Computed values

SnInO$_2$ (R$\bar{3}$m) by HSE06 -> calculated electronic band gap 0.00 eV
Ag2SeI4 (I4/m), on the lattice of Ag2TeI4 by PBEsol (remark: without LO-TO splitting) -> highest Γ-point phonon frequency 146 cm⁻¹
Ga$_2$In$_3$As$_4$Sb (R3m) by PBEsol -> lowest zone-center optical phonon frequency (negative if imaginary) 27.35 cm⁻¹
TaLaN$_2$S (P4mm) by r²SCAN -> a-axis length 3.938 Å, c 5.806 Å, crystal density 7.005 g cm⁻³, average distance from each atom to its closest neighbor 2.190 Å